Within r2SCAN, the (010) surface of ZrTa2C3 (#71) (remark: on (010), next to C and Ta) is found to have an energy barrier for H2 dissociation from the molecularly adsorbed state (r²SCAN) of 0.71 eV, a r2SCAN H2(g) dissociative chemisorption barrier of 0.553 eV, a dissociative chemisorption energy of H2 with fragments on neighbouring sites at the r²SCAN level of 0.32 eV and an energy of the H2 dissociation transition state with the r2SCAN functional of 0.55 eV.
The (103) surface of Pd2CuH2 (#139) was studied in r2SCAN (remark: on the second side of (103), nearest to Pd), where its energy barrier for H2 dissociation from the molecularly adsorbed state (r²SCAN) equals 0.16 eV.
The (110) surface of cubic aluminium phosphide was studied in r2SCAN (remark: on (110), nearest to Al and P), where its energy barrier for H2 dissociation from the molecularly adsorbed state (r²SCAN) equals 0.74 eV, its r2SCAN H2(g) dissociative chemisorption barrier equals 0.655 eV and its energy of the H2 dissociation transition state with the r2SCAN functional equals 0.65 eV.
The (10-11) surface of AlB2-type zirconium diboride (#191) was studied in r2SCAN (remark: on (10−11), next to B and Zr), where its energy barrier for H2 dissociation from the molecularly adsorbed state (r²SCAN) equals 0.33 eV, its r2SCAN H2(g) dissociative chemisorption barrier equals 0.014 eV, its dissociative chemisorption energy of H2 with fragments on neighbouring sites at the r²SCAN level equals -0.88 eV and its energy of the H2 dissociation transition state with the r2SCAN functional equals 0.01 eV.